RPBE//rev-vdW-DF2 run on CCHCHCHC adsorbed on the Ru (10-15) facet (remark: the same calculation in rev-vdW-DF2 missed its lab check) finished: formation energy (against CH4(g) and H2(g)) = 5.37 eV
RPBE//rev-vdW-DF2 run on CH3NCH adsorbed on the Mo (111) facet (remark: the same calculation in rev-vdW-DF2 missed its lab check) finished: formation energy (against CH4(g), NH3(g) and H2(g)) = 2.51 eV